Calculated properties

According to RPBE, ordered HfSn0.25Ge0.25Si0.5O4 (P-4m2) has a calculated width of the largest electronic gap close to E_F of 3.827 eV and a calculated E_gap (HOMO-LUMO) of 3.827 eV.
According to LAK, a neutral zirconium monovacancy in Al3Zr (C2/m) (32-atom cell) has a near-Fermi-level density of states (DOS, window half-width ≈ 0.4 eV) of 0.277 states/eV per atom.
According to PBEsol, gold incorporated on the silver sublattice (site 2 of 5) in Ag5CuSn2 (Pm) (under +0.8% of biaxial strain in the (001) plane (on the ordered crystal's own axes), 20% Au) has a length of lattice vector a of 5.074 Å, a lattice constant b of 4.722 Å, a c of 5.866 Å, a mean distance between the dopant and its 12 nearest neighbours of 2.921 Å and a relative change in mean atomic volume of -0.065 %.
According to r²SCAN, CCr6Cu2N (Fm-3m) (remark: doubtful: the cell and its end members may not have kept one structure) has an enthalpy of mixing ΔH_mix from the Pm-3m end members Cr3CuN and Cr3CuC of 1.752 meV atom⁻¹.
According to PBEsol, gallium incorporated on the cadmium sublattice (next to 6 Se) in Cd2SSe2Sn (P3m1) (12.5% Ga) has a near-Fermi-level density of states (DOS, window half-width ≈ 0.4 eV) of 0.157 states/eV per atom.
According to r²SCAN, a neutral W vacancy in vacancy-ordered double perovskite Rb2WCl6 (Fm-3m) (36-atom cell) has an average outward relaxation of the first-neighbor shell around the defect of 0.491 Å and a greatest distance moved by any host atom of 0.531 Å.
According to PBEsol, C2InZr (P2/m) has a calculated band gap E_g of 0.00 eV.
At the LDA level, ordered GaTe0.5Se0.5 (P-3m1) (remark: doubtful: it includes the strain energy of another functional's geometry) shows an E_f of -0.41 eV atom⁻¹.
According to PBE, ZrGe (P63/mmc) has an average volume per atom of 21.5 A^3/atom.
According to r²SCAN, the (100) surface of LiSbTe2 (P-421m) (7.3 Å film) has an E_vac − E_CBM of 4.15 eV.
At the MACE-MPA-0 (machine-learned potential) level, AgAu2Pt3 (C2) shows an average volume per atom of 16.7 A^3/atom.
According to PBE+D3(BJ), bismuth incorporated on the titanium sublattice in Se4SnTi (P3m1) (1 in 4) has a substitutional energy of 2.68 eV.
At the PBEsol+D3(BJ) level, a film, in (100) orientation, of O2Si (about 13 Å thick) shows a calculated band gap E_g of 4.52 eV.
According to PBE, Sc2CSe (R-3m) has a length of lattice vector a of 3.503 Å, a c of 18.45 Å, a crystal density of 4.597 g/cm³, a mean nearest-neighbour distance of 2.456 Å and a minimum atomic pair distance r_min of 2.357 Å.
According to r²SCAN, the (001) surface plane of ordered Ge0.5Si0.5O2 (C2) (12.7 Å film) has a surface energy per unit area of 1.39 J/m².
At the PBEsol level, Al2InN2P (P3m1) shows a bulk modulus K of 124 GPa.